lanthanum tantalate [P2/c], +1% uniaxial strain along [001], other dimensions held by WC => harmonic average of the effective mass of holes over crystal directions 1.874 mₑ, ΔE vs. the undeformed cell 1.089 meV atom⁻¹, uniaxial normal stress (compression negative) 2.528 GPa
Li2TeO3 [C2/c], -3.6% biaxial strain in the (001) plane, other dimensions held by PBE+D3(BJ) (remark: doubtful) => harmonic average of the effective mass of holes over crystal directions 3.443 mₑ
Sc<sub>2</sub>CH<sub>2</sub> [I-4m2] by rev-vdW-DF2 => harmonic average of the effective mass of holes over crystal directions 0.609 mₑ
TlScZr<sub>2</sub>O<sub>6</sub> [Amm2] by DFT (PBEsol) (remark: doubtful) => harmonic average of the effective mass of holes over crystal directions 1.422 mₑ
Sc<sub>2</sub>GaAl<sub>2</sub>Sb<sub>5</sub> [Cm], Cm order with 50% unlike pairs by DFT-LDA => harmonic average of the effective mass of holes over crystal directions 0.392 mₑ
ScGeBiS<sub>4</sub>, sheet by r2SCAN meta-GGA => harmonic average of the effective mass of holes over crystal directions 0.555 mₑ
Mg<sub>3</sub>ZnSn<sub>2</sub>O<sub>8</sub> [R-3m], +0.8% uniaxial strain along [0001] by DFT (PBEsol) (remark: doubtful) => harmonic average of the effective mass of holes over crystal directions 1.868 mₑ
alpha-NaS [P-62m], +2% biaxial strain in the (0001) plane, other dimensions held by DFT-LDA => harmonic average of the effective mass of holes over crystal directions 1.038 mₑ